Computed values

compound & case & method & remark & defect transition level (+3/+2) above E$_{V}$ of ZnO [eV] & defect transition level (+1/0) above E$_{V}$ of ZnO [eV] \\
\hline
N on O's site near the interface of amorphous Al2O3 on ZnO(11-20) & 2.3 Å into the ZnO from interface 1 & TASK & one site in one model; one charge is only metastable; the same calculation in HSE06 missed its lab check & -0.37 & -0.31 \\